Computed values

| compound | space group | theory | result |
|---|---|---|---|
| MgSbF5 | P2_1/c, #14 | DFT-r2SCAN | first-neighbor distance r(Mg–F) 1.96 Å; first-neighbor distance r(Sb–F) 2.01 Å |
| MgPdAuGa | F-43m, #216 | DFT-r2SCAN | first-neighbor distance r(Mg–Au) 2.74 Å; first-neighbor distance r(Mg–Pd) 2.74 Å; first-neighbor distance r(Pd–Ga) 2.74 Å |
| Nb4RuIr3 | Pmmm, #47 | DFT-r2SCAN | first-neighbor distance r(Nb–Ir) 2.78 Å; first-neighbor distance r(Nb–Ru) 2.78 Å |
| C16H13BF2O3 | P-1 | r²SCAN+rVV10 | first-neighbor distance r(C–H) 1.08 Å; first-neighbor distance r(C–O) 1.31 Å; smallest carbon–carbon separation d_min 1.37 Å; first-neighbor distance r(B–F) 1.38 Å |
| BaOsH9 | P6_3/mmc, #194 | DFT-r2SCAN | first-neighbor distance r(Os–H) 1.67 Å; first-neighbor distance r(Ba–H) 2.70 Å |
| RbPtPaS3 | Cmcm, #63 | r²SCAN+rVV10 | first-neighbor distance r(Pt–S) 2.41 Å; first-neighbor distance r(Pa–S) 2.69 Å; first-neighbor distance r(Rb–S) 3.29 Å |
| NbV5Mo6 | Immm | DFT-r2SCAN | first-neighbor distance r(V–Mo) 2.61 Å; first-neighbor distance r(Nb–Mo) 2.69 Å |
| Sc3Rh2Au | P4/mmm | DFT-r2SCAN | first-neighbor distance r(Sc–Rh) 2.78 Å; first-neighbor distance r(Sc–Au) 2.93 Å |
| PdPtAg14 | Amm2 | DFT-r2SCAN | first-neighbor distance r(Pd–Ag) 2.85 Å; first-neighbor distance r(Pt–Ag) 2.85 Å; smallest silver–silver separation d_min 2.86 Å |
| Ca2AgSi3 | Fmmm, #69 | DFT-r2SCAN | smallest silicon–silicon separation d_min 2.32 Å; first-neighbor distance r(Ag–Si) 2.45 Å; first-neighbor distance r(Ca–Si) 3.16 Å; first-neighbor distance r(Ca–Ag) 3.23 Å |
| La4RuAg2 | C2/m, #12 | DFT-r2SCAN | first-neighbor distance r(La–Ru) 2.71 Å; smallest silver–silver separation d_min 3.14 Å |
| Ti2TaNb5 | I4/mmm, #139 | DFT-r2SCAN | smallest niobium–niobium separation d_min 2.85 Å; first-neighbor distance r(Ta–Nb) 2.85 Å; first-neighbor distance r(Ti–Nb) 2.85 Å |
| SrIrInSn | R3m, #160 | DFT-r2SCAN | first-neighbor distance r(Ir–Sn) 2.70 Å; first-neighbor distance r(Ir–In) 2.83 Å; first-neighbor distance r(Sr–Ir) 3.18 Å |
| VNi12Zn3 | P4/mmm, #123 | DFT-r2SCAN | smallest nickel–nickel separation d_min 2.46 Å; first-neighbor distance r(V–Ni) 2.46 Å; first-neighbor distance r(Ni–Zn) 2.49 Å |
| CuIrS2 | C2/m | DFT-r2SCAN | first-neighbor distance r(Cu–S) 2.18 Å; first-neighbor distance r(Ir–S) 2.35 Å |
| Ca2AgGa3 | Cm, #8 | DFT-r2SCAN | smallest gallium–gallium separation d_min 2.62 Å; first-neighbor distance r(Ag–Ga) 2.63 Å; first-neighbor distance r(Ca–Ga) 3.09 Å; first-neighbor distance r(Ca–Ag) 3.11 Å |
| LaNiC | P-1, #2 | DFT-r2SCAN | smallest carbon–carbon separation d_min 1.31 Å; first-neighbor distance r(Ni–C) 1.83 Å; first-neighbor distance r(La–Ni) 2.68 Å |
| Ca2ZrTaN4 | P2/m, #10 | DFT-r2SCAN | first-neighbor distance r(Ta–N) 2.16 Å; first-neighbor distance r(Zr–N) 2.24 Å; first-neighbor distance r(Ca–N) 2.42 Å |
| RaBiO2Br | Cmcm, #63 | r²SCAN+rVV10 | first-neighbor distance r(Bi–O) 2.20 Å; first-neighbor distance r(Ra–O) 2.74 Å; first-neighbor distance r(Ra–Br) 3.42 Å |
| Bi2NiRuO8 | Cmmm, #65 | r²SCAN+U | first-neighbor distance r(Ru–O) 1.96 Å; first-neighbor distance r(Ni–O) 1.98 Å; first-neighbor distance r(Bi–O) 2.11 Å |
| KNiPO4 | R-3 | r²SCAN+U | first-neighbor distance r(P–O) 1.52 Å; first-neighbor distance r(Ni–O) 2.06 Å; first-neighbor distance r(K–O) 2.68 Å |
| BaLaCuSe3 | Pnma, #62 | r²SCAN+rVV10 | first-neighbor distance r(Cu–Se) 2.43 Å; first-neighbor distance r(La–Se) 3.03 Å; first-neighbor distance r(Ba–Se) 3.26 Å |
| ZrW2O8 | P-3m1, #164 | r²SCAN+rVV10 | first-neighbor distance r(W–O) 1.72 Å; first-neighbor distance r(Zr–O) 2.08 Å |
| Na4AgF5 | Immm, #71 | DFT-r2SCAN | first-neighbor distance r(Na–F) 2.25 Å; first-neighbor distance r(Ag–F) 2.34 Å |
| La5Fe2Cu | I4/mcm | DFT-r2SCAN | smallest iron–iron separation d_min 2.28 Å; first-neighbor distance r(La–Fe) 3.05 Å; first-neighbor distance r(La–Cu) 3.21 Å |
| ScCo8 | I4/mmm, #139 | DFT-r2SCAN | smallest cobalt–cobalt separation d_min 2.36 Å; first-neighbor distance r(Sc–Co) 2.64 Å |
| La2NiC4 | Ibam, #72 | DFT-r2SCAN | smallest carbon–carbon separation d_min 1.33 Å; first-neighbor distance r(Ni–C) 2.02 Å; first-neighbor distance r(La–C) 2.57 Å |
| NaSbBr2Cl4 | P4_2/m, #84 | r²SCAN+rVV10 | first-neighbor distance r(Sb–Cl) 2.41 Å; first-neighbor distance r(Sb–Br) 2.55 Å; first-neighbor distance r(Na–Cl) 2.80 Å |
| C5H2S4 | P2_12_12_1, #19 | r²SCAN+rVV10 | first-neighbor distance r(C–H) 1.08 Å; smallest carbon–carbon separation d_min 1.37 Å; first-neighbor distance r(C–S) 1.64 Å |
| V6RuSi | Pm-3, #200 | DFT-r2SCAN | smallest vanadium–vanadium separation d_min 2.35 Å; first-neighbor distance r(V–Ru) 2.63 Å; first-neighbor distance r(V–Si) 2.63 Å |
| K4CuSi2O7 | P-1, #2 | DFT-r2SCAN | first-neighbor distance r(Si–O) 1.59 Å; first-neighbor distance r(Cu–O) 1.96 Å; first-neighbor distance r(K–O) 2.65 Å |
| Ca3Pd2Pt | P4/mmm, #123 | DFT-r2SCAN | first-neighbor distance r(Ca–Pt) 2.99 Å; first-neighbor distance r(Ca–Pd) 3.03 Å |